Computed values

At the r²SCAN level, NaTl<sub>3</sub>Tc<sub>2</sub>O<sub>8</sub> (C2/m) shows a net magnetization of 0.095 T and a spin polarisation at the Fermi level of 100 %.